1. isolated Fe adatom on an unsupported hBN monolayer: HSE06 (remark: a hybrid suits the metal reservoir poorly; not checked against measurements) formation energy for charge state q = 0, with μ_Fe from body-centered cubic Fe 3.31 eV
2. P on Se's site in free-standing monolayer WSe2 (2H) under 4% biaxial tension: rev-vdW-DF2 (remark: not checked against measurements) formation energy when neutral (from black P and solid Se) 1.27 eV
3. Te-substitutional Nb in freestanding ML 2H-MoTe2: HSE06 (remark: not checked against measurements) formation energy of the neutral defect with bcc Nb and solid Te as references 3.10 eV
4. NO on P's site in free-standing monolayer phosphorene: r²SCAN+rVV10 (remark: not checked against measurements) formation energy when neutral (from N2 gas, O2 gas and black P) -1.97 eV, ΔH_f (q = 0) with the monolayer as the P reservoir and the elements as the other reservoirs -1.88 eV
5. S-substitutional Zn in freestanding ML 2H-WS2: r²SCAN+rVV10 (remark: not checked against measurements) zero-charge formation energy relative to hcp Zn and alpha-S 4.18 eV
6. Se-substitutional Pb in freestanding ML 2H-MoSe2: HSE06 (remark: not checked against measurements) neutral formation energy referenced to fcc Pb and solid Se 2.55 eV
7. Sn-site Re in free-standing 1T-SnS2 single layer: HSE06 (remark: a hybrid suits the metal reservoir poorly; a lower bound, as the guest's own compounds aren't counted; not checked against measurements) Sn-rich formation energy for charge state q = 0, with rhenium supplied from its hcp metal 0.33 eV, S-rich formation energy for charge state q = 0, with rhenium supplied from its hcp metal -1.03 eV
8. monolayer penta-PdS2 (free-standing) containing Co_Pd: rev-vdW-DF2 (remark: a lower bound, as the guest's own compounds aren't counted; not checked against measurements) S-rich formation energy for charge state q = 0, with cobalt supplied from its hcp metal -0.08 eV, Pd-rich formation energy for charge state q = 0, with cobalt supplied from its hcp metal 0.50 eV